3C-SiC (F$\bar{4}$3m), substitutional Ru on the C site, defect charge q = 0, n$_{def}$ = 1 × 10^20 cm^-3, T = 300 K, RTA solution by HSE06 (partly with r²SCAN force constants) + T-matrix and Boltzmann transport (remark: the same calculation in r2SCAN missed its lab check; may not be converged in the phonon mesh; from a small supercell, whose images affect the defect strongly) => frequency below which phonons carry 50% of the heat 4.5 THz, mean free path below which phonons carry 50% of the heat 260 nm
alpha-Ge, substitutional Pt, defect charge q = 0, n$_{def}$ = 1 × 10^20 cm^-3, T = 300 K, RTA solution by HSE06 (partly with r²SCAN force constants) + T-matrix and Boltzmann transport (remark: the same calculation in r2SCAN missed its lab check; rough, as its electronic state depends on the k-points; rough, as an atom is too loosely held to be harmonic; the force constants are rough) => frequency below which phonons carry 50% of the heat 2.8 THz, mean free path below which phonons carry 50% of the heat 35 nm
diamond cubic Si (Fd-3m), interstitial V, charge +2, 3 unpaired electrons, no free-carrier scattering, 1e20 defects/cm³, 300 K, relaxation-time approximation by HSE06 (partly with r²SCAN force constants) + T-matrix and Boltzmann transport (remark: the same calculation in r2SCAN missed its lab check on dopants that give free carriers; leaves out scattering by the defect's spin or reorientation) => frequency below which phonons carry 50% of the heat 1.7 THz, mean free path below which phonons carry 50% of the heat 1400 nm
zinc blende GeSi, substitutional Sn on the Ge site, BTE-RTA at 300 K, ordered configuration, neutral defect density 1 × 10^20 cm^-3 by HSE06 (partly with r²SCAN force constants) + T-matrix and Boltzmann transport (remark: the same calculation in r2SCAN missed its lab check; the real, disordered material conducts heat much less well) => frequency below which phonons carry 50% of the heat 1.7 THz, mean free path below which phonons carry 50% of the heat 890 nm
rock salt MgO, substitutional Ba on the Mg site, defect charge q = 0, n$_{def}$ = 1 × 10^20 cm^-3, T = 300 K, RTA solution by HSE06 (partly with r²SCAN force constants) + T-matrix and Boltzmann transport (remark: the same calculation in r2SCAN missed its lab check) => frequency below which phonons carry 50% of the heat 6.2 THz, mean free path below which phonons carry 50% of the heat 21 nm
BN (F-43m), interstitial As, charge -1, no free-carrier scattering, 1e20 defects/cm³, 300 K, relaxation-time approximation by r²SCAN + T-matrix and Boltzmann transport (remark: this method missed its lab check on dopants that give free carriers; the defect's scattering is probably a little low) => frequency below which phonons carry 50% of the heat 5.3 THz, mean free path below which phonons carry 50% of the heat 300 nm
cubic diamond (C), substitutional I, charge state +1, free-carrier scattering neglected, defect concentration 1 × 10²⁰ cm⁻³, T = 300 K, RTA by r²SCAN + T-matrix and Boltzmann transport (remark: this method missed its lab check on dopants that give free carriers) => frequency below which phonons carry 50% of the heat 11 THz, mean free path below which phonons carry 50% of the heat 100 nm
α-Al$_2$O$_3$ (R$\bar{3}$c), substitutional Be on the Al site, charge state +3, off-center Be, free-carrier scattering neglected, defect concentration 1×10²⁰ cm⁻³, 300 K, RTA by r²SCAN + T-matrix and Boltzmann transport (remark: this method missed its lab check on dopants that give free carriers; the defect's scattering is probably a little low) => frequency below which phonons carry 50% of the heat 3.9 THz, mean free path below which phonons carry 50% of the heat 55 nm
monoclinic Ga$_2$O$_3$, substitutional Zr on the Ga site, Ga(oct) site, q = +1, N$_{def}$ = 1×10²⁶ m⁻³, 300 K, relaxation-time approx., no scattering by free electrons or holes by PBEsol (partly with r²SCAN force constants) + T-matrix and Boltzmann transport (remark: the same calculation in r2SCAN missed its lab check on dopants that give free carriers; the defect's scattering is probably a little low) => frequency below which phonons carry 50% of the heat 2.0 THz, mean free path below which phonons carry 50% of the heat 66 nm
ZnInGaO$_4$ (R3m), substitutional Fe on the Ga site, modeled as ordered, 1 x 10^20 defects per cm^3 of charge +1 and 4 unpaired spins, ignoring phonon scattering by free carriers, within the RTA at 300 K by HSE06 (partly with r²SCAN force constants) + T-matrix and Boltzmann transport (remark: the same calculation in r2SCAN missed its lab check on dopants that give free carriers; the defect's scattering is probably a little low; leaves out scattering by the defect's spin or reorientation; the change in the bonds probably reaches beyond the atoms calculated; the real, disordered material conducts heat much less well) => frequency below which phonons carry 50% of the heat 1.8 THz, mean free path below which phonons carry 50% of the heat 180 nm
2H-AlN, substitutional Gd on the Al site, defect charge q = 0, n$_{def}$ = 1 × 10^20 cm^-3, T = 300 K, RTA solution by PBEsol (partly with r²SCAN force constants) + T-matrix and Boltzmann transport (remark: the same calculation in r2SCAN missed its lab check) => frequency below which phonons carry 50% of the heat 6.9 THz, mean free path below which phonons carry 50% of the heat 45 nm
cubic GaAs, interstitial Al, charge state +1, free-carrier scattering neglected, defect concentration 1 × 10²⁰ cm⁻³, T = 300 K, RTA by r²SCAN + T-matrix and Boltzmann transport (remark: this method missed its lab check on dopants that give free carriers; the defect's scattering is probably a little low) => frequency below which phonons carry 50% of the heat 1.3 THz, mean free path below which phonons carry 50% of the heat 290 nm